PBE predicts that AuAg9In2 in No. 65 (under +2.25% shear between [001] and [010]) has a mean nearest-neighbour distance of 2.931 Å, a d_min(Ag–first shell) of 2.909 Å and a longest center-to-vertex distance in the Ag coordination polyhedron of 3.045 Å.
PBE gives a sheet of WTaTe4 (+0.75% biaxial strain in its plane) a mean nearest-neighbour distance of 2.787 Å, a geometric thickness (center to center of the outermost atoms) of 4.280 Å, a d_min(Ta–first shell) of 2.773 Å and a longest center-to-vertex distance in the Ta coordination polyhedron of 2.959 Å.
PBEsol gives orthorhombic ZnSiN2 in Pna21 (-3% uniaxial strain along [010], other dimensions held) a mean nearest-neighbour distance of 1.796 Å, a d_min(N–first shell) of 1.727 Å and a longest center-to-vertex distance in the N coordination polyhedron of 1.743 Å.
PBEsol gives HfZrTi4N6 in C2 (+2.25% shear strain between [001] and [010]) a mean nearest-neighbour distance of 2.115 Å, a d_min(N–first shell) of 2.079 Å and a longest center-to-vertex distance in the N coordination polyhedron of 2.241 Å.
PBE predicts that ScMn5Sn2C2 in No. 139 (+1.5% biaxial strain in (110), no Poisson relaxation) has a mean nearest-neighbour distance of 2.245 Å, a d_min(Mn–first shell) of 2.038 Å and a longest center-to-vertex distance in the Mn coordination polyhedron of 2.082 Å.
r2SCAN gives BaMgSe2O7 in Ama2 (on the lattice of BaMgTe2O7) a mean nearest-neighbour distance of 1.869 Å and a first-shell ⟨d⟩ at the Se site of 1.841 Å.
PBEsol predicts that InTl3C3 in P-6m2 (remark: doubtful) has a mean nearest-neighbour distance of 2.194 Å.
PBE+D3(BJ) gives LiGaBr4 in No. 65 (lattice fixed to that of LiAlBr4) a mean nearest-neighbour distance of 2.532 Å and an avg. NN distance at the Ga site (6 neighbors) of 2.556 Å.
PBEsol gives InP (+2% biaxial strain in (001), no Poisson relaxation) a mean nearest-neighbour distance of 2.576 Å, a d_min(P–first shell) of 2.576 Å and a longest center-to-vertex distance in the P coordination polyhedron of 2.576 Å.
PBE+D3(BJ) gives 1T-PtSe2 in No. 164 (uniaxial [0001] strain of +2%, laterally clamped) a mean nearest-neighbour distance of 2.529 Å, a d_min(Se–first shell) of 2.529 Å and a longest center-to-vertex distance in the Se coordination polyhedron of 2.529 Å.
PBE predicts that Ag2Cu3NiSn2 in No. 6 (+3% biaxial strain in (100), no Poisson relaxation) has a mean nearest-neighbour distance of 2.713 Å, a d_min(Sn–first shell) of 2.685 Å and a longest center-to-vertex distance in the Sn coordination polyhedron of 3.253 Å.
PBEsol predicts that a free-standing 2D crystal of SnMoS4 has a mean nearest-neighbour distance of 2.437 Å, a geometric thickness (center to center of the outermost atoms) of 3.118 Å, a cell parameter a of 3.282 Å, a length of lattice vector b of 6.233 Å and an avg. NN distance at the Sn site (6 neighbors) of 2.645 Å.
r2SCAN predicts that B1 AlN (-4.5% biaxial strain in (110), no Poisson relaxation) has a mean nearest-neighbour distance of 1.931 Å, a d_min(N–first shell) of 1.931 Å and a longest center-to-vertex distance in the N coordination polyhedron of 1.978 Å.
PBEsol gives CaMnFeP2 in I-4m2 (on the lattice of CaMnFeAs2) a mean nearest-neighbour distance of 2.417 Å and an avg. NN distance at the P site (4 neighbors) of 2.221 Å.
r2SCAN gives Ge3C in No. 10 (+2.4% biaxial strain in (001), no Poisson relaxation) a mean nearest-neighbour distance of 2.044 Å, a d_min(C–first shell) of 1.498 Å and a longest center-to-vertex distance in the C coordination polyhedron of 1.498 Å.
PBEsol predicts that TiTaSiGe in Pmm2 (+1.6% biaxial strain in the (010) plane, other dimensions held) has a mean nearest-neighbour distance of 2.603 Å, a d_min(Ta–first shell) of 2.580 Å and a longest center-to-vertex distance in the Ta coordination polyhedron of 3.127 Å.
PBEsol gives Ta4N5 in No. 87 (+2% biaxial strain in (110), no Poisson relaxation) a mean nearest-neighbour distance of 2.128 Å, a d_min(N–first shell) of 2.086 Å and a longest center-to-vertex distance in the N coordination polyhedron of 2.230 Å.
r2SCAN predicts that NaBiTi2O6 in No. 146 (uniaxial [0001] strain of +1.6%, laterally clamped) has a mean nearest-neighbour distance of 1.962 Å, a d_min(Na–first shell) of 2.462 Å and a longest center-to-vertex distance in the Na coordination polyhedron of 2.495 Å.
r2SCAN predicts that Sn2Ge3Si7 in No. 8 (uniaxial [001] strain of +3%, laterally clamped) has a mean nearest-neighbour distance of 2.443 Å, a d_min(Si–first shell) of 2.390 Å and a longest center-to-vertex distance in the Si coordination polyhedron of 2.550 Å.
r2SCAN gives Nb7MoN8 in No. 25 (+2.4% biaxial strain in (010), no Poisson relaxation) a mean nearest-neighbour distance of 2.228 Å, a d_min(N–first shell) of 2.211 Å and a longest center-to-vertex distance in the N coordination polyhedron of 2.262 Å.
PBEsol gives Ta3SiC4 in P-43m (+2.25% shear strain between [001] and [110]) a mean nearest-neighbour distance of 1.974 Å, a d_min(Ta–first shell) of 2.075 Å and a longest center-to-vertex distance in the Ta coordination polyhedron of 2.089 Å.
PBE gives LaYAl2O6 in No. 155 (under +1.8% shear between [1-100] and [0001]) a mean nearest-neighbour distance of 2.002 Å, a d_min(La–first shell) of 2.405 Å and a longest center-to-vertex distance in the La coordination polyhedron of 2.476 Å.
PBEsol predicts that hcp Cu (+3% biaxial strain in (11-20), no Poisson relaxation) has a mean nearest-neighbour distance of 2.507 Å, a d_min(Cu–first shell) of 2.507 Å and a longest center-to-vertex distance in the Cu coordination polyhedron of 2.592 Å.
PBE predicts that BaSrCuO3 in No. 44 (+2% biaxial strain in (001), no Poisson relaxation) has a mean nearest-neighbour distance of 2.194 Å, a d_min(O–first shell) of 1.926 Å and a longest center-to-vertex distance in the O coordination polyhedron of 2.091 Å.